Calculated properties

Al2GaCa (space group Pnma) | PET-OMAD-S (machine-learned potential) | lowest optical phonon at the zone centre (negative if imaginary): 62.61 cm⁻¹